Simulation summary

r²SCAN gives SrRu<sub>2</sub>B<sub>2</sub> (I4/mmm, no. 139) a DOS(E<sub>F</sub>) of 0.42 per eV per atom.
r²SCAN gives HfPd<sub>4</sub>Al<sub>3</sub> (R-3m, no. 166) a DOS(E<sub>F</sub>) of 0.45 per eV per atom.
r²SCAN predicts that EuYbPd<sub>2</sub>Pb<sub>4</sub> (Amm2, no. 38) has a DOS(E<sub>F</sub>) of 0.53 per eV per atom.
r²SCAN+rVV10 predicts that Y<sub>6</sub>SnGe<sub>2</sub>Te<sub>3</sub> (C2/m, no. 12) has a DOS(E<sub>F</sub>) of 0.13 per eV per atom.
r²SCAN gives Sr<sub>2</sub>Ni<sub>3</sub>IrGe<sub>4</sub> (P-4m2, no. 115) a DOS(E<sub>F</sub>) of 0.48 per eV per atom.
r²SCAN gives Ba<sub>3</sub>Pd<sub>4</sub>Zn<sub>2</sub> (C2/m, no. 12) a DOS(E<sub>F</sub>) of 0.51 per eV per atom.
r²SCAN predicts that FeRh<sub>6</sub>Cu (P4/mmm, no. 123) has a DOS(E<sub>F</sub>) of 1.00 per eV per atom.
r²SCAN gives CaNiCu<sub>2</sub>Ga<sub>4</sub> (R-3m, no. 166) a DOS(E<sub>F</sub>) of 0.31 per eV per atom.